Calculated properties

Task: estimate the DFT-PBEsol result for a neutral Sn-on-Pt antisite (11-fold site) in Pt5AlSn (P4/mmm) (28-atom cell).
Answer: density of electronic states g(E) within roughly 0.4 eV on either side of the Fermi level 0.266 states/eV per atom